{"compound": "Ta6SnSi", "space_group": "No. 200", "method": "DFT (r2SCAN)", "formation energy from the elements [eV/atom]": -0.2}
{"compound": "BPS4", "space_group": "No. 82", "method": "r²SCAN+rVV10", "formation energy from the elements [eV/atom]": -0.4}
{"compound": "Cs2TlGdO4", "space_group": "No. 4", "method": "DFT (r2SCAN)", "formation energy from the elements [eV/atom]": -1.9}
{"compound": "YFe2Co", "space_group": "No. 166", "method": "DFT (r2SCAN)", "formation energy from the elements [eV/atom]": -0.1}
{"compound": "BaPt2O4", "space_group": "I41/a", "method": "DFT (r2SCAN)", "formation energy from the elements [eV/atom]": -1.4}
{"compound": "MnCo4Ga", "space_group": "No. 65", "method": "DFT (r2SCAN)", "formation energy from the elements [eV/atom]": -0.1}
{"compound": "Pr2Co2Al", "space_group": "C2/c", "method": "DFT (PBE)", "formation energy from the elements [eV/atom]": -0.2}
{"compound": "CaBePH", "space_group": "No. 156", "method": "DFT (r2SCAN)", "formation energy from the elements [eV/atom]": -0.9}
{"compound": "K2Ag2GeS4", "space_group": "No. 70", "method": "r²SCAN+rVV10", "formation energy from the elements [eV/atom]": -0.8}
{"compound": "Ge2H6ICl", "space_group": "No. 8", "method": "rev-vdW-DF2", "formation energy from the elements [eV/atom]": -0.1}
{"compound": "SrAg3O4", "space_group": "No. 223", "method": "r²SCANh", "formation energy from the elements [eV/atom]": -0.9}
{"compound": "PbF2", "space_group": "No. 190", "method": "DFT (PBEsol)", "formation energy from the elements [eV/atom]": -2.3, "expt.": "PbF2 (phase not stated): formation enthalpy -158.5 kcal/mol (single crystal, 298 K)"}
{"compound": "AlSiB6", "space_group": "No. 65", "method": "DFT (PBE)", "formation energy from the elements [eV/atom]": 0.1}
{"compound": "CeCu2Al5", "space_group": "No. 71", "method": "DFT (r2SCAN)", "formation energy from the elements [eV/atom]": -0.4}
{"compound": "SrSn2P2", "space_group": "No. 166", "method": "DFT (r2SCAN)", "formation energy from the elements [eV/atom]": -0.6}
{"compound": "HfTaGa6", "space_group": "No. 225", "system": "spin polarization neglected", "method": "DFT (PBE)", "formation energy from the elements [eV/atom]": -0.2}